DFT results

Calculations on (cyclopentadienyl)tris(dimethylamido)hafnium adsorbed on methylated amorphous SiO2 (a model of SiOCH), with 2.8 Si-CH3 and 1.4 OH per nm² (1.45 nm² cell) with r²SCAN+rVV10 (remark: one patch of a glass that a learned potential made; the slab may have a lower form) yield a shortest N–H distance between the molecule and the surface (N in the molecule, H in the surface) of 1.60 Å, a maximum Hf-N bond strain in the molecule on adsorption of 3 % and a net molecular charge in the adsorbed state (Bader partitioning) of 0.10 e. Calculations on tetrakis(dimethylamido)hafnium adsorbed on a full inhibitor layer of acetic acid (bound by AcOH + OH* → C2H3O2* + H2O; 4.5 per nm²), less one molecule per cell, on hydroxylated (-111) surface of monoclinic ZrO<sub>2</sub>, with 4.5 bridging OH groups per nm² (1.33 nm² of surface per supercell) with r²SCAN+rVV10 yield a shortest N–H distance between the molecule and the surface (N in the molecule, H in the surface) of 1.49 Å, a nearest-neighbor distance from the molecule's Hf to inhibitor O of 2.42 Å, a z-position of the precursor Hf relative to the top heavy atom of the undisturbed layer of 0.6 Å and a net molecular charge in the adsorbed state (Bader partitioning) of 0.12 e. With r²SCAN+rVV10, we obtain for (tert-butyl)(dimethylamino)dimethylsilane adsorbed on NH<sub>2</sub>/NH-terminated amorphous Si<sub>3</sub>N<sub>4</sub> (4.3 NH<sub>2</sub>/nm², 4.3 NH/nm²) (1.16 nm² of surface per supercell) (remark: one patch of a glass that a learned potential made; the slab has a lower form) a shortest N–H distance between the molecule and the surface (N in the molecule, H in the surface) of 2.18 Å and a net molecular charge in the adsorbed state (Bader partitioning) of 0.01 e. With r²SCAN+rVV10, we obtain for hexamethyldisilazane adsorbed on a-HfO<sub>2</sub> (6.7 OH/nm²) (1.19 nm² of surface per supercell) (remark: one patch of a glass that a learned potential made) a shortest N–H distance between the molecule and the surface (N in the molecule, H in the surface) of 1.89 Å, a shortest H–O distance between the molecule and the surface (H in the molecule, O in the surface) of 2.29 Å and a net molecular charge in the adsorbed state (Bader partitioning) of 0.04 e. With r²SCAN+rVV10, we obtain for (dimethylamino)trimethylsilane adsorbed on Si(100)-(2×1), with one OH and one H on each dimer, and every OH on the same side of the row (1.18 nm² cell) a shortest N–H distance between the molecule and the surface (N in the molecule, H in the surface) of 1.60 Å. Calculations on tetrakis(dimethylamido)molybdenum adsorbed on O-terminated TiN(111) with 1 ML O on the sites of the next N layer and H on 1/3 of the O atoms (0.93 nm² of surface per supercell) with r²SCAN+rVV10 (remark: a lower, reacted state exists) yield a shortest N–H distance between the molecule and the surface (N in the molecule, H in the surface) of 1.73 Å and a net molecular charge in the adsorbed state (Bader partitioning) of 0.18 e. Calculations on bis(dimethylamino)dimethylsilane adsorbed on Cu<sub>2</sub>O(100) slab with 5.6 bridge-bonded OH per nm² (native Cu oxide model) (1.43 nm² of surface per supercell) with r²SCAN+rVV10 yield a shortest N–H distance between the molecule and the surface (N in the molecule, H in the surface) of 1.83 Å and a net molecular charge in the adsorbed state (Bader partitioning) of 0.06 e. With r²SCAN+rVV10, we obtain for tetrakis(dimethylamido)hafnium adsorbed on a full inhibitor layer of pyridine (bound by pyridine + H* → C5H6N*; 1.4 per nm²) on amorphous TiO2 with 4.1 OH per nm² (1.46 nm² cell) (remark: one patch of a glass that a learned potential made; the reference layer relaxed to a lower form) a shortest N–H distance between the molecule and the surface (N in the molecule, H in the surface) of 2.02 Å, a shortest N–Ti distance between the molecule and the surface (N in the molecule, Ti in the surface) of 2.17 Å, a shortest Hf–O distance between the molecule and the surface (Hf in the molecule, O in the surface) of 2.20 Å, a z-position of the precursor Hf relative to the top heavy atom of the undisturbed layer of -0.3 Å and a net molecular charge in the adsorbed state (Bader partitioning) of 0.19 e. With r²SCAN+rVV10, we obtain for (ethylcyclopentadienyl)(pyrrolyl)ruthenium adsorbed on amorphous MoO<sub>3</sub> with 4.1 OH/nm² (model of the native oxide on Mo) (1.46 nm² of surface per supercell) (remark: one patch of a glass that a learned potential made) a shortest N–H distance between the molecule and the surface (N in the molecule, H in the surface) of 1.62 Å and a net molecular charge in the adsorbed state (Bader partitioning) of 0.17 e. Calculations on (dimethylamino)trimethylsilane adsorbed on OH-terminated hexagonal La<sub>2</sub>O<sub>3</sub>(0001) at a coverage of 10.0 OH nm⁻² (1.20 nm² of surface per supercell) with r²SCAN+rVV10 (remark: the slab has a lower form; the surface has many forms, and lower ones may exist) yield a shortest N–H distance between the molecule and the surface (N in the molecule, H in the surface) of 1.91 Å and a net molecular charge in the adsorbed state (Bader partitioning) of 0.01 e.